First-principles data

CaReF$_{6}$ (R$\bar{3}$, rhombohedral) / r2SCAN+rVV10 / total magnetic moment per atom 0.38 μB per atom
MnFe$_{2}$Co$_{3}$ (P4/mmm, tetragonal) / LDA / total magnetic moment per atom 2.21 μB per atom
Co$_{3}$NiMn$_{4}$ (Im$\bar{3}$m, cubic) / r2SCAN+rVV10 / total magnetic moment per atom 2.14 μB per atom
OsAlO$_{4}$ (P2$_{1}$/c, monoclinic) / HSE12s / total magnetic moment per atom 0.17 μB per atom
Ti$_{2}$MoCr (Fm$\bar{3}$m, cubic) / PBEsol+SOC (remark: not the ground state) / total magnetic moment per atom 0.63 μB per atom
CrSnO$_{2}$ (P6$_{3}$/mmc, hexagonal) / r2SCAN+rVV10 / total magnetic moment per atom 0.74 μB per atom
Ca$_{4}$Pt$_{2}$FeNiN$_{2}$ (I4/mmm, tetragonal) / EV93 / total magnetic moment per atom 0.19 μB per atom
Co$_{4}$Ni (Immm, orthorhombic) / LDA / total magnetic moment per atom 1.39 μB per atom
TaIrCoNi (I-4m2) / HSE06 / total magnetic moment per atom 0.50 μB per atom
Ba2V3O9 (P21), +1% biaxial strain in the (001) plane, other dimensions held / r2SCAN / total magnetic moment per atom 0.07 μB per atom
MnIr (Cmmm) / PBEsol (remark: not the ground state) / total magnetic moment per atom 0.67 μB per atom
A15 V$_{3}$Au (Pm$\bar{3}$n, cubic), keeping the V$_{3}$Ga lattice / HSE06 / total magnetic moment per atom 0.60 μB per atom
Co$_{2}$AgAl (P3m1, trigonal), +1% [1$\bar{1}$00] uniaxial strain / r2SCAN / total magnetic moment per atom 0.91 μB per atom
Cd$_{2}$HgMnS$_{4}$ (R3m, rhombohedral) / BLYP (remark: not the ground state) / total magnetic moment per atom 0.62 μB per atom
CaCuF$_{6}$ (R$\bar{3}$, rhombohedral), ε$_{biax}$ = +0.8% in the (0001) plane / PBEsol / total magnetic moment per atom 0.12 μB per atom
AgCoSe$_{2}$ (I$\bar{4}$2d, tetragonal) / HSE06 / total magnetic moment per atom 0.25 μB per atom
AgFeO$_{2}$ (I$\bar{4}$2d, tetragonal) / r2SCAN / total magnetic moment per atom 0.00 μB per atom
L10 NiFe (P4/mmm), -3% uniaxial strain along [100] / optPBE-vdW / total magnetic moment per atom 1.59 μB per atom [measured: unstrained Fe0.5Ni0.5 (alloy, Fm-3m): saturation moment per atom = 1.56 μB (single crystal, 300 K, disordered, volume magnetization)]
ScCuMnGe$_{2}$ (I$\bar{4}$m2, tetragonal) / r2SCAN / total magnetic moment per atom 0.71 μB per atom
NiCo (Pm-3m) / r2SCAN+SOC / total magnetic moment per atom 1.33 μB per atom [measured: Co0.5Ni0.5 (alloy, fcc, Fm-3m): saturation moment per atom = 1.173 μB (298 K)]
MoCo4 (I4/m) / r2SCAN / total magnetic moment per atom 1.12 μB per atom
TiNb3S8 (R3m) / r2SCAN / total magnetic moment per atom 0.25 μB per atom
ScZrCoZn (P4mm) / optB86b-vdW / total magnetic moment per atom 0.14 μB per atom
Mn4Zn3GaSi4 (Amm2) / LDA / total magnetic moment per atom 0.67 μB per atom
MnGaO3 (P63/mmc), on the lattice of NiGaO3 / PBEsol / total magnetic moment per atom 0.80 μB per atom
Sr2CrO2Cl2 (I4/mmm) / HSE06 (remark: not the ground state) / total magnetic moment per atom 0.57 μB per atom
FePd$_{2}$Cu (P4/mmm, tetragonal) / r2SCAN+rVV10 / total magnetic moment per atom 0.94 μB per atom
MnAu$_{2}$ (I4/mmm, tetragonal) / vdW-DF-cx / total magnetic moment per atom 1.34 μB per atom [measured: saturation moment per atom = 1.13 μB (tetragonal, in a saturating field, field-induced ferromagnetic state, fields up to 300 kOe, pulsed-field magnetization)]
beta-Co2As2O7 (C2/m) / PBEsol+U+SOC / total magnetic moment per atom 0.54 μB per atom
MnPbF$_{6}$ (P$\bar{1}$, triclinic), keeping the MnSnF$_{6}$ lattice / PBEsol / total magnetic moment per atom 0.00 μB per atom
NiRhF$_{6}$ (R$\bar{3}$, rhombohedral), ε$_{biax}$ = +2.4% in the (0001) plane / PBEsol / total magnetic moment per atom 0.37 μB per atom
Cs$_{2}$NaLiMn$_{2}$Te$_{4}$ (C222, orthorhombic) / LC-ωPBE (remark: not the ground state) / total magnetic moment per atom 1.00 μB per atom